First-principles data

hydroxylated α-Al₂O₃(0001) with 15.3 bridging OH per nm², reaction O-Al(NMe2)2* + H2O → O-Al(NMe2)(OH)* + HNMe2 (co-reactant's ligand exchange; following O-H* + Al(NMe2)3 → O-Al(NMe2)2* + HNMe2; the grafted Al is bonded to one O and one OH of the surface), slab area 1.37 nm² per cell / r²SCAN+rVV10 / Al–O interatomic distance for the new bond in the product structure 1.74 angstrom / H–O interatomic distance for the new bond in the product structure 0.97 angstrom